Computed values

At the r2SCAN+rVV10 level, the etch step (*O)3Si(OH) + HF(g) + HF(g) → (*O)2SiF(OH) + *OH + HF(g) (HF breaking the Si-O back bond, with a second HF as the proton's relay) on a-SiO$_2$ slab carrying 1.4 free OH per nm² of surface (initial coordination shell of the reacting Si: 4 O at 1.62, 1.63, 1.65 and 1.66 Å, scissile bond 1.66 Å, supercell area 1.45 nm²) (remark: one patch of a glass that a learned potential made; one site of one small amorphous model; the surface is metastable, as it has a lower form) shows a Si-F distance at the transition state (a bond that the reaction forms) of 2.07 Å, a F-H distance at the transition state (a bond that the reaction forms) of 1.18 Å, a O-H distance at the transition state (a bond that the reaction forms) of 1.15 Å, a F-H distance at the transition state (a bond that the reaction breaks, shorter of two) of 1.10 Å, a F-H distance at the transition state (a bond that the reaction breaks, longer of two) of 1.20 Å and a silicon–oxygen separation in the transition state for the bond that breaks of 1.82 angstrom.

At the r2SCAN+rVV10 level, the etch step (*Si)2(*SiH)SiH + HF(g) + H2O(g) → (*Si)2(*SiH)SiF + H2(g) + H2O(g) (HF replacing H, with H2O as the proton's relay) on dimer-reconstructed Si(100)-(2×1) surface with each dimer atom capped by one H (surface unit cell of 1.18 nm²) shows a Si-F separation at the saddle point (bond formed in the reaction) of 1.80 angstrom, an O-H separation at the saddle point (bond formed in the reaction) of 1.01 angstrom, a H-H distance at the transition state (a bond that the reaction forms) of 1.12 Å, an interatomic F-H distance in the activated complex (bond cleaved by the reaction) of 1.61 angstrom, an interatomic O-H distance in the activated complex (bond cleaved by the reaction) of 1.14 angstrom and an interatomic Si-H distance in the activated complex (bond cleaved by the reaction) of 1.62 angstrom.